First-principles data

LaGa₃O₃ (space group P1̄, #2) by r²SCAN -> mean atomic volume 16.6 Å^3/atom
Y2ZrN2S2 (space group Cmce) by r2SCAN+rVV10 -> mean atomic volume 17.6 Å^3/atom
Bi₃GaTe₆ (space group P3m1, #156) by r2SCAN+rVV10 -> mean atomic volume 34.4 Å^3/atom
CrSnSeO₄ (space group R3̄m, #166) by r2SCAN+U+rVV10 -> mean atomic volume 12.9 Å^3/atom
TiTa₃C (space group Pm, #6) by r²SCAN -> mean atomic volume 15.4 Å^3/atom
WCuSi₂ (space group I4/mmm, #139) by r²SCAN -> mean atomic volume 13.1 Å^3/atom
Cs6MgGe6Si2 (space group Fmm2) by HSE -> mean atomic volume 37.9 Å^3/atom
CaNiMoO₄(O₂) (space group Pc, #7) by r2SCAN+U -> mean atomic volume 11.7 Å^3/atom
Mn₃AlB₄ (space group Pmmm, #47) by r²SCAN -> mean atomic volume 8.9 Å^3/atom
Rb₂SrBeH₆ (space group C2/m, #12) by r²SCAN -> mean atomic volume 17.2 Å^3/atom
Sr₃YTiO₆ (space group R3̄c, #167) by r2SCANh -> mean atomic volume 14.4 Å^3/atom
La2GeS (space group R-3m) by r2SCAN+rVV10 -> mean atomic volume 28.2 Å^3/atom